Relaxed structures from a DFT study of Zn on Si's site at the 90° Shockley partial in Si (Fd-3m)

They can include metastable forms and reference structures, such as a clean host or a free molecule. Learned potentials proposed many of the starting structures, and made any amorphous part.

The defect in the dipole's cell (Si575Zn, charge +2), relaxed in r2SCAN:
576
Lattice="18.8602 -18.9094 0.0129 21.0645 18.9094 -0.0214 0 0 15.3992" pbc="T T T"
Si 21.813 -15.349 0.012
Si 21.724 -12.989 0.011
Si 17.268 -12.211 0.008
Si 23.913 -12.163 0.013
Si 10.544 -9.858 0.011
Si 17.253 -9.842 0.009
Si 23.895 -9.819 0.013
Si 19.482 -9.055 0.011
Si 19.528 -6.691 0.015
Si 26.135 -6.702 0.015
Si 28.349 -5.956 0.04
Si 8.262 -5.877 0.006
Si 15.075 -5.898 0.007
Si 21.758 -5.899 0.015
Si 15.179 -3.532 0.009
Si 21.882 -3.539 0.018
Si 3.672 -2.753 0.01
Si 17.457 -2.762 0.012
Si 24.122 -2.746 0.014
Si 17.759 -0.413 0.021
Si 1.056 0.397 0.005
Si 20.002 0.392 0.007
Si 20.269 2.745 0.015
Si 26.987 2.733 0.014
Si 7.33 2.789 0.001
Si 13.746 2.885 0.022
Si 22.515 3.544 0.018
Si 15.958 3.589 0.014
Si 16.019 5.924 0.014
Si 22.621 5.906 0.011
Si 29.339 5.866 0.032
Si 31.591 6.65 -0.006
Si 18.228 6.699 0.007
Si 24.861 6.688 0.015
Si 11.64 9.05 -0.004
Si 18.251 9.048 0.003
Si 24.893 9.056 0.004
Si 13.857 9.783 0.034
Si 20.457 9.845 -0.003
Si 27.127 9.841 0.011
Si 20.42 12.204 -0.012
Si 27.103 12.216 -0.004
Si 22.629 12.997 -0.012
Si 28.409 -3.615 0.074
Si 30.614 -2.899 0.15
Si 3.325 -0.395 0.068
Si 7.621 0.426 0.07
Si 29.28 3.478 0.067
Si 13.837 12.108 0.067
Si 13.355 0.603 0.269
Si 31.055 -0.642 0.713
Si 11.137 0.609 1.258
Si 33.288 -0.606 1.639
Si 11.726 -3.423 1.807
Si 37.627 0.392 1.839
Si 10.574 2.859 1.764
Si 16.288 -16.15 1.915
Si 18.497 -15.351 1.928
Si 18.402 -12.991 1.93
Si 25.014 -12.96 1.924
Si 13.881 -12.255 1.929
Si 20.613 -12.202 1.933
Si 13.887 -9.861 1.925
Si 20.59 -9.842 1.934
Si 27.184 -9.824 1.914
Si 16.128 -9.064 1.936
Si 29.406 -9.11 1.935
Si 9.429 -9.032 1.939
Si 22.8 -9.045 1.939
Si 29.406 -6.792 1.949
Si 16.172 -6.686 1.942
Si 22.838 -6.691 1.942
Si 9.437 -6.628 1.927
Si 18.421 -5.91 1.941
Si 25.054 -5.911 1.938
Si 11.691 -5.821 1.868
Si 4.829 -3.526 1.939
Si 18.537 -3.545 1.948
Si 33.74 -2.894 1.91
Si 20.79 -2.753 1.941
Si 14.067 -2.705 1.913
Si 21.052 -0.398 1.94
Si 23.313 0.4 1.913
Si 16.975 2.741 1.943
Si 4.06 2.763 1.927
Si 23.612 2.752 1.944
Si 32.703 3.385 1.915
Si 19.199 3.536 1.943
Si 6.217 3.605 1.903
Si 12.712 3.718 1.927
Si 32.704 5.804 1.911
Si 19.303 5.893 1.934
Si 25.978 5.893 1.941
Si 12.733 6.025 1.936
Si 14.955 6.711 1.943
Si 21.523 6.694 1.934
Si 8.336 6.761 1.867
Si 21.559 9.058 1.926
Si 28.261 9.053 1.939
Si 17.156 9.834 1.927
Si 23.78 9.851 1.926
Si 17.118 12.18 1.918
Si 23.755 12.218 1.917
Si 19.307 12.988 1.91
Si 25.978 13.017 1.919
Si 19.195 15.344 1.892
Si 21.383 16.147 1.896
Si 21.023 18.502 1.88
Si 31.602 -6.036 2.017
Si 25.15 -3.557 1.95
Si 27.362 -2.785 1.981
Si 7.056 -2.703 1.951
Si 14.54 -0.378 2.017
Si 27.573 -0.421 1.961
Si 4.461 0.414 1.988
Si 16.762 0.388 1.971
Si 30.356 2.647 2.024
Si 25.891 3.519 1.955
Si 28.236 6.658 1.969
Si 14.961 9.035 1.952
Si 31.583 -3.712 2.086
Si 6.776 -0.339 2.103
Si 29.763 0.341 2.363
Si 11.239 -0.344 3.468
Si 34.255 0.346 3.629
Si 9.463 3.676 3.698
Si 15.052 -13.007 3.847
Si 26.087 -9.074 3.846
Si 12.775 -9.027 3.842
Si 12.797 -6.628 3.824
Si 10.664 -2.649 3.756
Si 3.302 -0.402 3.85
Si 36.554 -0.416 3.75
Si 1.06 0.402 3.811
Si 33.97 2.709 3.806
Si 13.687 2.773 3.834
Si 36.194 3.535 3.817
Si 9.443 6.001 3.769
Si 31.6 6.644 3.846
Si 18.244 9.026 3.846
Si 20.449 9.835 3.849
Si 20.415 12.196 3.835
Si 27.144 12.271 3.842
Si 16.023 12.95 3.848
Si 22.621 12.99 3.837
Si 22.51 15.35 3.823
Si 18.104 16.147 3.818
Si 19.622 -16.144 3.853
Si 21.815 -15.346 3.862
Si 21.718 -12.991 3.859
Si 17.276 -12.213 3.854
Si 23.915 -12.198 3.858
Si 10.545 -9.862 3.857
Si 23.884 -9.851 3.86
Si 17.257 -9.846 3.857
Si 19.483 -9.061 3.86
Si 19.525 -6.699 3.863
Si 26.095 -6.744 3.863
Si 28.311 -6.045 3.865
Si 15.061 -5.871 3.866
Si 21.749 -5.906 3.866
Si 8.324 -5.795 3.86
Si 28.332 -3.736 3.883
Si 34.813 -3.613 3.857
Si 15.14 -3.495 3.875
Si 21.861 -3.548 3.869
Si 8.311 -3.381 3.851
Si 3.65 -2.76 3.851
Si 24.085 -2.757 3.872
Si 17.438 -2.749 3.877
Si 17.736 -0.399 3.938
Si 24.297 -0.4 3.869
Si 13.44 0.417 3.911
Si 20.004 0.392 3.9
Si 26.508 0.377 3.856
Si 20.275 2.746 3.871
Si 26.979 2.71 3.9
Si 7.284 2.891 3.855
Si 15.909 3.529 3.865
Si 22.518 3.545 3.868
Si 29.348 5.838 3.911
Si 16.002 5.877 3.862
Si 22.628 5.911 3.86
Si 18.213 6.673 3.857
Si 24.868 6.701 3.859
Si 11.641 6.759 3.858
Si 11.639 9.078 3.866
Si 24.908 9.077 3.85
Si 13.861 9.794 3.876
Si 27.144 9.883 3.852
Si 13.848 12.117 3.902
Si 30.469 -2.881 4.014
Si 29.313 3.437 3.974
Si 7.69 0.601 4.12
Si 29.896 -0.633 4.531
Si 9.897 0.6 5.122
Si 27.709 -0.611 5.587
Si 10.439 2.844 5.631
Si 11.718 -3.432 5.741
Si 33.428 -0.428 5.654
Si 37.686 0.401 5.674
Si 8.35 6.742 5.719
Si 19.217 15.344 5.742
Si 21.404 16.15 5.75
Si 21.085 18.513 5.723
Si 16.283 -16.15 5.768
Si 18.493 -15.355 5.78
Si 18.399 -12.994 5.783
Si 25.011 -12.946 5.798
Si 13.933 -12.201 5.774
Si 20.611 -12.208 5.786
Si 13.913 -9.825 5.766
Si 20.583 -9.849 5.788
Si 27.191 -9.832 5.767
Si 22.792 -9.061 5.785
Si 29.4 -9.074 5.798
Si 9.429 -9.035 5.783
Si 16.149 -9.046 5.781
Si 29.401 -6.75 5.809
Si 16.187 -6.678 5.782
Si 22.822 -6.711 5.793
Si 9.437 -6.635 5.782
Si 31.611 -6.02 5.829
Si 18.432 -5.906 5.789
Si 25.032 -5.944 5.789
Si 11.687 -5.827 5.763
Si 25.101 -3.606 5.8
Si 4.809 -3.538 5.773
Si 18.549 -3.547 5.794
Si 27.309 -2.897 5.792
Si 20.8 -2.752 5.8
Si 33.706 -2.795 5.757
Si 7.024 -2.702 5.766
Si 14.031 -2.699 5.825
Si 21.084 -0.4 5.82
Si 4.288 0.406 5.811
Si 23.319 0.406 5.82
Si 16.962 2.736 5.797
Si 4.059 2.774 5.777
Si 23.606 2.759 5.8
Si 19.194 3.528 5.793
Si 25.874 3.539 5.802
Si 32.849 3.516 5.766
Si 6.223 3.626 5.799
Si 12.655 3.571 5.76
Si 12.7 5.916 5.769
Si 19.3 5.89 5.785
Si 25.972 5.908 5.789
Si 32.777 5.891 5.763
Si 14.921 6.663 5.781
Si 21.524 6.687 5.785
Si 28.221 6.693 5.798
Si 14.949 8.997 5.785
Si 21.557 9.052 5.775
Si 28.255 9.074 5.779
Si 17.15 9.801 5.768
Si 23.779 9.843 5.775
Si 17.13 12.146 5.754
Si 23.748 12.211 5.764
Si 19.311 12.984 5.757
Si 25.969 13.006 5.765
Si 31.586 -3.695 5.879
Si 6.505 -0.371 5.878
Si 16.611 0.393 5.868
Si 30.627 2.691 5.87
Si 14.282 -0.341 5.958
Si 31.257 0.38 6.097
Si 9.803 -0.375 7.31
Si 34.826 -3.648 7.642
Si 10.412 -2.68 7.597
Si 36.716 -0.412 7.628
Si 26.818 0.343 7.615
Si 34.515 0.376 7.553
Si 9.458 3.668 7.59
Si 9.434 5.992 7.646
Si 19.616 -16.146 7.711
Si 21.812 -15.349 7.716
Si 15.061 -12.99 7.705
Si 21.723 -12.988 7.713
Si 17.283 -12.199 7.711
Si 23.913 -12.163 7.714
Si 10.55 -9.848 7.709
Si 17.26 -9.832 7.712
Si 23.895 -9.818 7.714
Si 12.787 -9.043 7.693
Si 19.487 -9.05 7.714
Si 26.105 -9.04 7.693
Si 12.821 -6.659 7.674
Si 19.53 -6.687 7.72
Si 26.135 -6.697 7.713
Si 8.261 -5.876 7.705
Si 15.079 -5.894 7.71
Si 21.759 -5.897 7.721
Si 28.349 -5.938 7.732
Si 28.403 -3.593 7.743
Si 8.183 -3.503 7.694
Si 15.184 -3.529 7.714
Si 21.881 -3.535 7.73
Si 3.672 -2.751 7.714
Si 17.463 -2.759 7.722
Si 24.118 -2.744 7.729
Si 17.774 -0.412 7.74
Si 24.497 -0.4 7.682
Si 1.049 0.397 7.722
Si 20.023 0.39 7.74
Si 20.274 2.744 7.723
Si 27.035 2.711 7.684
Si 34.005 2.712 7.692
Si 7.327 2.79 7.7
Si 13.744 2.884 7.722
Si 22.519 3.54 7.727
Si 29.329 3.484 7.714
Si 15.956 3.589 7.715
Si 36.213 3.552 7.687
Si 16.019 5.924 7.713
Si 22.623 5.904 7.715
Si 29.357 5.869 7.7
Si 11.641 6.732 7.688
Si 18.228 6.7 7.707
Si 24.863 6.686 7.716
Si 31.607 6.663 7.686
Si 18.251 9.048 7.701
Si 11.64 9.055 7.696
Si 24.894 9.056 7.704
Si 13.863 9.774 7.704
Si 20.457 9.847 7.698
Si 27.126 9.844 7.708
Si 13.854 12.094 7.712
Si 20.421 12.207 7.689
Si 27.101 12.219 7.695
Si 16.032 12.923 7.665
Si 22.629 13 7.69
Si 22.525 15.362 7.684
Si 18.113 16.133 7.66
Si 30.617 -2.874 7.839
Si 3.32 -0.393 7.776
Si 7.615 0.426 7.769
Si 13.353 0.602 7.97
Si 31.158 -0.609 8.238
Si 11.133 0.609 8.956
Si 33.33 -0.639 9.282
Si 11.725 -3.422 9.507
Si 10.573 2.859 9.462
Si 16.29 -16.148 9.633
Si 18.499 -15.347 9.638
Si 18.405 -12.987 9.636
Si 25.014 -12.958 9.625
Si 13.892 -12.241 9.628
Si 20.617 -12.197 9.637
Si 13.895 -9.85 9.626
Si 20.597 -9.836 9.637
Si 27.184 -9.821 9.615
Si 16.135 -9.056 9.639
Si 29.402 -9.098 9.635
Si 9.431 -9.03 9.636
Si 22.808 -9.035 9.641
Si 29.405 -6.774 9.645
Si 16.179 -6.68 9.646
Si 22.854 -6.679 9.644
Si 9.437 -6.627 9.626
Si 18.429 -5.904 9.647
Si 25.072 -5.893 9.64
Si 11.691 -5.82 9.568
Si 4.827 -3.527 9.642
Si 33.767 -2.923 9.575
Si 14.065 -2.704 9.615
Si 27.74 -0.4 9.647
Si 23.427 0.387 9.643
Si 37.649 0.396 9.608
Si 16.973 2.746 9.645
Si 23.643 2.746 9.64
Si 4.06 2.764 9.63
Si 32.725 3.417 9.602
Si 19.198 3.539 9.645
Si 25.925 3.5 9.632
Si 6.217 3.607 9.605
Si 12.71 3.719 9.625
Si 32.72 5.825 9.607
Si 19.301 5.896 9.635
Si 25.992 5.879 9.63
Si 12.732 6.026 9.635
Si 14.952 6.718 9.637
Si 21.523 6.696 9.635
Si 28.246 6.655 9.645
Si 8.337 6.763 9.568
Si 14.957 9.043 9.641
Si 21.557 9.059 9.627
Si 28.265 9.05 9.63
Si 17.155 9.833 9.624
Si 23.78 9.851 9.626
Si 17.116 12.178 9.613
Si 23.754 12.218 9.618
Si 19.306 12.986 9.613
Si 25.978 13.015 9.621
Si 19.197 15.34 9.599
Si 21.384 16.146 9.607
Si 21.037 18.503 9.622
Si 31.629 -6.107 9.663
Si 31.636 -3.811 9.704
Si 18.549 -3.539 9.658
Si 25.193 -3.534 9.653
Si 27.416 -2.755 9.676
Si 7.055 -2.703 9.652
Si 20.808 -2.747 9.657
Si 14.537 -0.377 9.718
Si 21.125 -0.397 9.662
Si 4.46 0.415 9.695
Si 16.758 0.392 9.676
Si 30.39 2.718 9.674
Si 6.775 -0.339 9.804
Si 29.943 0.421 9.897
Si 11.235 -0.344 11.165
Si 34.114 0.302 11.351
Si 9.464 3.676 11.398
Si 26.101 -9.052 11.547
Si 12.775 -9.025 11.543
Si 12.797 -6.627 11.524
Si 34.802 -3.635 11.546
Si 10.662 -2.649 11.455
Si 36.481 -0.437 11.478
Si 1.073 0.405 11.537
Si 33.923 2.682 11.514
Si 13.685 2.775 11.532
Si 36.161 3.517 11.524
Si 9.443 6 11.469
Si 24.876 6.693 11.549
Si 31.6 6.651 11.54
Si 18.239 9.031 11.549
Si 24.911 9.07 11.546
Si 20.446 9.835 11.55
Si 20.41 12.194 11.54
Si 27.146 12.263 11.542
Si 16.016 12.933 11.547
Si 22.618 12.987 11.54
Si 22.508 15.347 11.531
Si 18.087 16.137 11.523
Si 19.627 -16.142 11.561
Si 21.819 -15.34 11.566
Si 15.037 -13.02 11.551
Si 21.725 -12.984 11.561
Si 17.266 -12.219 11.558
Si 23.922 -12.186 11.56
Si 10.547 -9.857 11.557
Si 17.257 -9.849 11.559
Si 23.897 -9.835 11.561
Si 19.486 -9.058 11.561
Si 19.539 -6.694 11.566
Si 26.129 -6.714 11.563
Si 28.339 -5.98 11.57
Si 15.061 -5.87 11.566
Si 21.769 -5.894 11.569
Si 8.324 -5.797 11.56
Si 28.435 -3.65 11.578
Si 15.14 -3.494 11.575
Si 21.903 -3.534 11.577
Si 8.31 -3.383 11.551
Si 30.643 -2.989 11.633
Si 3.648 -2.762 11.557
Si 17.437 -2.746 11.577
Si 24.145 -2.738 11.582
Si 3.31 -0.403 11.563
Si 17.743 -0.398 11.633
Si 24.482 -0.394 11.609
Si 13.434 0.419 11.609
Si 20.017 0.392 11.589
Si 26.779 0.376 11.629
Si 20.283 2.747 11.566
Si 27.014 2.733 11.593
Si 7.286 2.891 11.556
Si 15.905 3.539 11.564
Si 22.531 3.542 11.558
Si 29.312 3.473 11.638
Si 15.996 5.89 11.563
Si 22.633 5.908 11.555
Si 29.351 5.86 11.597
Si 18.21 6.678 11.557
Si 11.639 6.759 11.556
Si 11.635 9.079 11.562
Si 13.861 9.786 11.576
Si 27.149 9.872 11.55
Si 13.842 12.104 11.597
Zn 30.864 -0.669 11.752
Si 7.694 0.601 11.819
Si 9.9 0.601 12.823
Si 33.097 -0.553 13.316
Si 10.441 2.844 13.331
Si 11.715 -3.433 13.44
Si 37.641 0.389 13.373
Si 8.35 6.739 13.418
Si 19.198 15.34 13.448
Si 21.059 18.508 13.427
Si 16.267 -16.157 13.467
Si 18.483 -15.357 13.48
Si 18.398 -12.994 13.483
Si 25.012 -12.946 13.497
Si 13.9 -12.231 13.474
Si 20.612 -12.201 13.486
Si 13.898 -9.845 13.466
Si 20.594 -9.838 13.488
Si 27.189 -9.836 13.466
Si 16.137 -9.059 13.48
Si 29.395 -9.08 13.497
Si 9.428 -9.038 13.484
Si 22.808 -9.038 13.485
Si 29.394 -6.759 13.508
Si 16.182 -6.687 13.48
Si 22.858 -6.679 13.492
Si 9.436 -6.638 13.482
Si 18.43 -5.91 13.486
Si 25.081 -5.89 13.489
Si 11.685 -5.829 13.462
Si 4.812 -3.544 13.473
Si 18.551 -3.549 13.488
Si 25.213 -3.532 13.503
Si 33.682 -2.852 13.459
Si 20.806 -2.751 13.491
Si 27.463 -2.783 13.514
Si 7.027 -2.705 13.466
Si 14.027 -2.699 13.522
Si 27.989 -0.465 13.526
Si 21.1 -0.4 13.5
Si 4.304 0.408 13.513
Si 23.345 0.405 13.489
Si 16.961 2.739 13.491
Si 4.065 2.774 13.477
Si 23.612 2.76 13.493
Si 19.194 3.531 13.485
Si 25.878 3.543 13.494
Si 32.769 3.456 13.471
Si 6.227 3.626 13.499
Si 12.657 3.572 13.459
Si 12.7 5.917 13.468
Si 19.3 5.893 13.482
Si 25.972 5.909 13.487
Si 32.733 5.85 13.463
Si 14.917 6.674 13.488
Si 21.525 6.687 13.479
Si 28.224 6.683 13.504
Si 14.94 9.011 13.499
Si 21.557 9.051 13.473
Si 28.256 9.066 13.483
Si 17.144 9.804 13.474
Si 23.781 9.839 13.471
Si 17.117 12.147 13.463
Si 23.75 12.206 13.462
Si 19.301 12.981 13.462
Si 25.971 13 13.464
Si 21.388 16.146 13.453
Si 31.612 -6.078 13.556
Si 31.584 -3.775 13.588
Si 6.515 -0.372 13.58
Si 16.602 0.397 13.555
Si 30.493 2.682 13.583
Si 14.276 -0.34 13.652
Si 30.51 0.325 13.979
Si 9.808 -0.375 15.011
Si 34.311 0.34 15.176
Si 10.413 -2.681 15.297
Si 36.586 -0.425 15.281
Si 9.46 3.667 15.29
Si 9.435 5.99 15.346
Si 19.618 -16.148 15.404
Si 15.041 -13.008 15.401
Si 12.78 -9.051 15.393
Si 26.104 -9.043 15.392
Si 12.817 -6.665 15.373
Si 34.793 -3.648 15.37
Si 8.185 -3.504 15.394
Si 24.432 -0.398 15.391
Si 26.724 0.377 15.357
Si 33.955 2.692 15.38
Si 36.179 3.532 15.38
Si 11.642 6.728 15.387
Si 16.016 12.924 15.38
Si 22.525 15.358 15.378
Si 18.081 16.133 15.362
